formula & system & method & remark & (+2/+1) charge transition level above the VBM of 4H-SiC [eV] & (+1/0) charge transition level above the VBM of 4H-SiC [eV] \\
\hline
C substituting for Si near the SiO₂/4H-SiC interfaces on the (0001) and (000-1) faces, model 3 & 4H-SiC(000-1)/SiO₂, C face, interface 2, 1.6 Å inside the SiC, site coordination 4 C & HISS & one site in one model; a metastable level in HSE06; the same calculation in HSE06 missed its lab check & 0.40 & 0.26 \\